Calculated properties

LiCuClBr (P3m1, #156), (11-20) facet, 9.7 Å film by HSE06 → conduction band minimum below the vacuum level 2.53 eV
In2Ga2SSe3 (Cm, #8), two-dimensional structure, 2 layers by PBE0@PBE (remark: doubtful) → conduction band minimum below the vacuum level 3.76 eV
Rh, (001) facet, 3.8 Å film by PBE → N(E) within ~0.2 eV of EF 2.252 states/eV per atom
GeSiN2O (P21, #4), (100) facet, 9.6 Å film by PW91 → conduction band minimum below the vacuum level 3.91 eV
hexagonal WSi2 (P6222), (0001) surface, 11.1 Å film by LDA → electron work function 4.46 eV [measured: WSi2 (I4/mmm): work function 4.62 eV]
Ba2HfNbO6 (P4/mmm, #123), neutral vacant barium site (VBa), 30-atom cell by LDA → N(E) within ~0.4 eV of EF 0.092 states/eV per atom
AuAlTe2 (R3m, #160) by revPBE+D3(BJ) → N(E) within ~0.2 eV of EF 0.202 states/eV per atom, average vF 3.679 10⁵ m/s
As2Sb2Se3Te3 (Cm, #8), neutral antisite arsenic on the antimony sublattice (AsSb) (site 1 of 2), 30-atom cell by PBE+D3(BJ) → mean outward relaxation of the nearest neighbours around the defect -0.095 Å, maximum host-atom displacement 0.119 Å
α-Ga2O3, (0001) facet, 9.0 Å film by LDA → valence band maximum below the vacuum level 7.17 eV
Ga6PAs2Sb3 (Pm, #6), neutral phosphorus self-interstitial (P_{i}), 24-atom cell by PBE (remark: doubtful) → total spin moment per cell 0.115 Bohr magnetons, max. atomic spin moment ms 0.026 Bohr magnetons
GeBiSbTe4 (R3m, #160) by r²SCAN+rVV10 → calculated Eg^dir 0.392 eV [measured: GeBiSbTe4 (trigonal, R-3m): band gap 0.2 eV]
In3GaAs4 (P3m1, #156) by PBEsol → cell volume per atom 26.9 Å³ per atom
H2CuSO5 (P-1), N substituting for O (site 2 of 5), 10% N by LDA+U → total spin moment per cell 1 Bohr magnetons, max. atomic spin moment ms 0.741 Bohr magnetons
WP (P-6m2, #187), neutral vacant phosphorus site (VP), 36-atom cell by PBE → mean outward relaxation of the nearest neighbours around the defect -0.010 Å, maximum host-atom displacement 0.060 Å
C (Fmmm, #69), two-dimensional structure, 4 layers by optB88-vdW → calculated E_gap 0.00 eV [measured: C (graphene, P6/mmm): band gap 0.0 eV (monolayer)]
CaSnO3 (R-3, #148), (0001) facet, 20.3 Å film by rigid-ion Morse (force field) → surface energy σ 1.00 J m-2